DFT results

crystal; space group; system; functional; result
HfSiO4; I4_1/amd; P atom occupying an O lattice site (PO); r²SCAN; "minimum P–Si interatomic distance in charge state 0 2.05 angstrom; P dopant offset from the lattice site at q = 0 0.14 angstrom; minimum P–Si interatomic distance in charge state -1 1.99 angstrom; P dopant offset from the lattice site at q = -1 0.47 angstrom"
Si; -; P in an interstitial position (P_i); r²SCAN; "minimum P–Si interatomic distance in charge state 0 2.16 angstrom; minimum P–Si interatomic distance in charge state -1 2.12 angstrom"